Simulation summary

PBEsol run on Mn2Ga5 [P4/mbm], Mo substituting for Mn, 1 in 12 finished: density of states N(E) averaged over approximately E_F ± 0.4 eV = 0.451 states/eV per atom, spin polarisation in the vicinity of the Fermi level = -16.36 %, net spin magnetisation per cell = 23.4 μ_B, largest single-site spin moment (m_max) = 2.470 μ_B
PBEsol run on hexagonal NiScMg [P-62m, no. 189] finished: bulk modulus K = 83 GPa
r²SCAN run on tetragonal Au2Pd9Mn [P4/mmm, no. 123], Pt_Au center, 1 in 8 finished: substitutional energy = 0.25 eV
r²SCAN run on MgPb3S2Se2 [R-3m], (10-10) surface, 3.6 Å film finished: ionization energy = 4.60 eV
MS0 run on rhombohedral Ga4InP2Sb3 [R3m, no. 160] finished: density of states N(E) averaged over approximately E_F ± 0.4 eV = 0.038 states/eV per atom
r²SCAN run on Sn3Ba, thin film exposing the (0001) face, about 8 Å thick finished: work function = 3.62 eV
r²SCAN run on Ti7Bi [I4/mmm], Mn substituting for Ti (next to 4 Bi and 8 Ti), 1 in 28 (remark: doubtful: the cells may be in different spin or electronic states, so their differences needn't come from the stated change) finished: substitutional energy = -0.24 eV
r²SCAN run on rhombohedral TcAg2Br6 [R-3, no. 148], ultrathin sheet, 1 layer finished: density of states N(E) averaged over approximately E_F ± 0.2 eV = 1.256 states/eV per atom
r²SCAN run on rhombohedral Sc3Y3MgSe8 [R-3m, no. 166] finished: density of states N(E) averaged over approximately E_F ± 0.4 eV = 0.302 states/eV per atom
HSE06 run on tetragonal In2PdRh [P4/mmm, no. 123], Cd_In center, 1 in 16 finished: substitutional energy = 0.10 eV
PET-OMAD-S (machine-learned potential) run on monoclinic InZnZr4 [C2/m, no. 12] finished: formation energy from the elements = -0.21 eV/atom
HSE06 run on cubic Zn2AgZr [Fm-3m, no. 225], (110) surface plane, 4.5 Å film finished: work function = 3.99 eV